Calculated properties

| crystal | system | functional | computed band gap [eV] |
|---|---|---|---|
| InScSb₂S₆ | 2D sheet | GGA-PBEsol | 0.82 |